When Zr2Pd3Cu (P4mm, #99) is calculated with r2SCAN meta-GGA, the electrical resistivity due to phonon scattering at 300 K in the direction of highest conductivity (r²SCAN plus any spin-orbit coupling correction) is 9.83 μΩ·cm.
When HfZrCN (R3m, #160) is calculated with r2SCAN meta-GGA, the mean atomic volume is 12.3 Å³ per atom.
We ran r2SCAN meta-GGA on V2InC (P6_3/mmc, #194) and found that its spin polarization P of the electric current (P < 0 for minority spin) is 0.00 %, its lowest plasma frequency ω_p along any direction is 2.96 eV, its maximum directional plasma frequency ω_p,max is 3.92 eV, its resistivity–mean free path product is 13.4 10⁻¹⁶ Ω m², its best-axis ρλ product is 11.9 10⁻¹⁶ Ω m² and its worst-axis ρλ product is 18.1 10⁻¹⁶ Ω m².
We ran AMSET (r²SCAN's bands fitted to HSE06's, with spin-orbit coupling) on ordered MoTe1.5Se0.5 (P3m1, #156) and found that its AMSET thermopower at n = 10¹⁹ cm⁻³ and T = 300 K is -359 μV/K and its inverse electron lifetime due to polar phonons in the impurity-free crystal at 300 K is 3.7 per ps.
When AgZn2GaSe4 (I-4, #82) is calculated with r2SCAN meta-GGA, the calculated bandgap is 1.01 eV.
When BeCdSi2P4 (I-4, #82) is calculated with strained cells' levels (r²SCAN, without spin-orbit coupling), the conduction-band deformation potential is 1.9 eV.
We ran r2SCAN meta-GGA on SrCu2Sb2 (P4/nmm) and found that its ratio of the second-largest to the largest principal plasma energy is 1, its solar absorptance α_s (flat surface) is 49 %, its daylight transmittance at a film thickness of 10 nm is 34 %, its localized surface plasmon resonance quality factor −ε_1/ε_2 at 633 nm is 0.00, its reflectivity at 633 nm is 31 % and its polarization-dependent reflectance difference (633 nm) is 17 points.
We ran Boltzmann equation in r²SCAN+U on double perovskite Tb2NiMnO6 (remark: without scattering by spins) and found that its ratio of κ_ph along the most conductive direction to that along the least conductive (300 K, Boltzmann equation, r²SCAN+U) is 1.18, its lattice thermal conductivity along the least conductive direction at 300 K (BTE, r2SCAN+U) is 6.91 W/(m K), its Tr(κ_ph)/3 at 300 K from the phonon Boltzmann equation at the r2SCAN+U level is 7.39 W/(m K) and its κ_l,avg at T = 300 K and grain size d = 50 nm from r²SCAN+U is 3.6 W/(m K).
We ran strained cells' levels (r²SCAN, without spin-orbit coupling) on Na2AuP (Cmcm, #63) and found that its conduction-band deformation potential is 1.8 eV.
We ran r²SCAN+rVV10 on the (121) surface of CaZnSe2 (Pmn21) and found that its surface energy σ is 0.64 J/m².
When the (312) surface of TaW7 (P4/mmm, #123) is calculated with r²SCAN+rVV10, the E_vac − E_F is 4.35 eV.
When SrGaGe (P6_3/mmc, #194) is calculated with r²SCAN with the coupling to phonons, the Sommerfeld constant γ from r2SCAN is 4.16 mJ/(mol K²).